First-principles data

Ba2Pt4AuSn3 (P-4m2) | DFT (r2SCAN) | imaginary part of the interband dielectric function at 0.5 eV 62 | imaginary part of the interband dielectric function at 0.75 eV 41 | imaginary part of the interband dielectric function at 1 eV 29 | imaginary part of the interband dielectric function at 1.25 eV 20 | imaginary part of the interband dielectric function at 1.5 eV 17 | imaginary part of the interband dielectric function at 2 eV 14
CaCoIrB2 (I-4m2) | DFT (r2SCAN) | imaginary part of the interband dielectric function at 0.5 eV 69 | imaginary part of the interband dielectric function at 0.75 eV 42 | imaginary part of the interband dielectric function at 1 eV 31 | imaginary part of the interband dielectric function at 1.25 eV 18 | imaginary part of the interband dielectric function at 1.5 eV 16 | imaginary part of the interband dielectric function at 2 eV 12
Sn4Sb3 (R-3m) | r2SCAN+rVV10 | imaginary part of the interband dielectric function at 3 eV 6.0 | imaginary part of the interband dielectric function at 5 eV 4.6
Pd₆Au₂Zn (C2/m) | DFT (r2SCAN) | imaginary part of the interband dielectric function at 0.5 eV 75 | imaginary part of the interband dielectric function at 0.75 eV 57 | imaginary part of the interband dielectric function at 1 eV 50 | imaginary part of the interband dielectric function at 1.25 eV 38 | imaginary part of the interband dielectric function at 1.5 eV 31 | imaginary part of the interband dielectric function at 2 eV 19
MgPd3Al6 (P21/m) | DFT (r2SCAN) | imaginary part of the interband dielectric function at 3 eV 18 | imaginary part of the interband dielectric function at 5 eV 5.7
Co₅Pd (Cmmm) | DFT (r2SCAN) | imaginary part of the interband dielectric function at 3 eV 12 | imaginary part of the interband dielectric function at 5 eV 5.5
Hf₆NbIn₅ (Cmmm) | DFT (r2SCAN) | imaginary part of the interband dielectric function at 0.5 eV 82 | imaginary part of the interband dielectric function at 0.75 eV 48 | imaginary part of the interband dielectric function at 1 eV 37 | imaginary part of the interband dielectric function at 1.25 eV 29 | imaginary part of the interband dielectric function at 1.5 eV 24 | imaginary part of the interband dielectric function at 2 eV 21
HfTi₄Mn (C2/m) | DFT (r2SCAN) | imaginary part of the interband dielectric function at 3 eV 20 | imaginary part of the interband dielectric function at 5 eV 10
Mg₆In₅Sn (Immm) | DFT (r2SCAN) | imaginary part of the interband dielectric function at 0.5 eV 41 | imaginary part of the interband dielectric function at 0.75 eV 13 | imaginary part of the interband dielectric function at 1 eV 38 | imaginary part of the interband dielectric function at 1.25 eV 25 | imaginary part of the interband dielectric function at 1.5 eV 15 | imaginary part of the interband dielectric function at 2 eV 26
Pd₆Au₂Ga (P4₂/mnm) | DFT (r2SCAN) | imaginary part of the interband dielectric function at 3 eV 10 | imaginary part of the interband dielectric function at 5 eV 5.5
ScMgZnAl (F-43m) | DFT (r2SCAN) | imaginary part of the interband dielectric function at 0.5 eV 119 | imaginary part of the interband dielectric function at 0.75 eV 76 | imaginary part of the interband dielectric function at 1 eV 33 | imaginary part of the interband dielectric function at 1.25 eV 16 | imaginary part of the interband dielectric function at 1.5 eV 15 | imaginary part of the interband dielectric function at 2 eV 15
La12Rh6In (Im-3) | DFT (r2SCAN) | imaginary part of the interband dielectric function at 0.5 eV 55 | imaginary part of the interband dielectric function at 0.75 eV 45 | imaginary part of the interband dielectric function at 1 eV 46 | imaginary part of the interband dielectric function at 1.25 eV 37 | imaginary part of the interband dielectric function at 1.5 eV 26 | imaginary part of the interband dielectric function at 2 eV 18
Hf₂Mo₃Si (P6₃/mmc) | DFT (r2SCAN) | imaginary part of the interband dielectric function at 0.5 eV 74 | imaginary part of the interband dielectric function at 0.75 eV 53 | imaginary part of the interband dielectric function at 1 eV 40 | imaginary part of the interband dielectric function at 1.25 eV 38 | imaginary part of the interband dielectric function at 1.5 eV 37 | imaginary part of the interband dielectric function at 2 eV 28
MgZn (Pmma) | DFT (r2SCAN) | imaginary part of the interband dielectric function at 3 eV 7.6 | imaginary part of the interband dielectric function at 5 eV 1.3
HfGa₃ (I4/mmm) | DFT (r2SCAN) | imaginary part of the interband dielectric function at 3 eV 25 | imaginary part of the interband dielectric function at 5 eV 11
monoclinic V₆C₅ (C2/m) | DFT (r2SCAN) | imaginary part of the interband dielectric function at 0.5 eV 66 | imaginary part of the interband dielectric function at 0.75 eV 57 | imaginary part of the interband dielectric function at 1 eV 46 | imaginary part of the interband dielectric function at 1.25 eV 37 | imaginary part of the interband dielectric function at 1.5 eV 30 | imaginary part of the interband dielectric function at 2 eV 21
La₃Y₃MgS₈ (R-3m) | DFT (r2SCAN) | imaginary part of the interband dielectric function at 0.5 eV 3.7 | imaginary part of the interband dielectric function at 0.75 eV 1.2 | imaginary part of the interband dielectric function at 1 eV 0.74 | imaginary part of the interband dielectric function at 1.25 eV 1.1 | imaginary part of the interband dielectric function at 1.5 eV 2.2 | imaginary part of the interband dielectric function at 2 eV 1.6
Y₅CuGa₄ (P4/mmm) | DFT (r2SCAN) | imaginary part of the interband dielectric function at 0.5 eV 29 | imaginary part of the interband dielectric function at 0.75 eV 25 | imaginary part of the interband dielectric function at 1 eV 28 | imaginary part of the interband dielectric function at 1.25 eV 39 | imaginary part of the interband dielectric function at 1.5 eV 33 | imaginary part of the interband dielectric function at 2 eV 25
BaCa₂Ag₆ (P6/mmm) | DFT (r2SCAN) | imaginary part of the interband dielectric function at 3 eV 4.4 | imaginary part of the interband dielectric function at 5 eV 3.6
ScMgAl (P6₃/mmc) | DFT (r2SCAN) | imaginary part of the interband dielectric function at 0.5 eV 36 | imaginary part of the interband dielectric function at 0.75 eV 29 | imaginary part of the interband dielectric function at 1 eV 27 | imaginary part of the interband dielectric function at 1.25 eV 33 | imaginary part of the interband dielectric function at 1.5 eV 29 | imaginary part of the interband dielectric function at 2 eV 23
Sr₂Au₄AlGe₃ (P-4m2) | DFT (r2SCAN) | imaginary part of the interband dielectric function at 3 eV 9.8 | imaginary part of the interband dielectric function at 5 eV 6.4
Sr₃Pd₄Sn₄ (Immm) | DFT (r2SCAN) | imaginary part of the interband dielectric function at 0.5 eV 50 | imaginary part of the interband dielectric function at 0.75 eV 36 | imaginary part of the interband dielectric function at 1 eV 30 | imaginary part of the interband dielectric function at 1.25 eV 23 | imaginary part of the interband dielectric function at 1.5 eV 16 | imaginary part of the interband dielectric function at 2 eV 8.2
Ba₂Sn₂Sb₂P (C2/m) | r2SCAN+rVV10 | imaginary part of the interband dielectric function at 3 eV 17 | imaginary part of the interband dielectric function at 5 eV 7.1
BaMgRuP (P4/nmm) | r2SCAN+rVV10 | imaginary part of the interband dielectric function at 0.5 eV 33 | imaginary part of the interband dielectric function at 0.75 eV 24 | imaginary part of the interband dielectric function at 1 eV 22 | imaginary part of the interband dielectric function at 1.25 eV 17 | imaginary part of the interband dielectric function at 1.5 eV 14 | imaginary part of the interband dielectric function at 2 eV 10